Simulation summary

crystal	symmetry	theory	density of states N(E) averaged over approximately EF ± 0.4 eV [states/eV per atom]	electron spin polarization in an energy window around EF [%]	maximum site-projected spin moment [μB]
CrSeTe	P3m1, trigonal	rev-vdW-DF2	0.530	55.91	2.587